unsupported 8-cation-layer (011) slab cleaved from ferroelectric o-ZrO2 (Pca21), bulk P along [001], NH-substituted surfaces (1 O replaced per 38 Å² on each) by r²SCAN+rVV10 (remark: not checked against measurements; includes the effect of the field from its faces' net charge; it may have no barrier to the lower form; only metastable) → half the slab's total excess 2D stress along the 5.27 Å lattice vector (tensile positive) -1.83 N/m, excess stress per surface transverse to the 5.27 Å cell edge (positive values tensile) 2.42 N/m, magnitude of the excess shear force per unit length per face along the 5.27 Å cell edge 2.05 N/m